First-principles data

At the vdW-DF2 level, CrSiO3 (space group Pmma, no. 51) (spins up-up-down) shows a magnetization M of 0.27 Bohr magnetons per atom.
At the PET-OMat-S (machine-learned potential) level, Mg4BeS5 (space group R3m, no. 160) shows a V/N of 21.3 Å3/atom.